Calculated properties

Crystal & Symmetry & Theory & Theoretical lowest direct bandgap [eV] \\
\hline
BaMg3O4 & Cmmm & HSE06 & 3.823 \\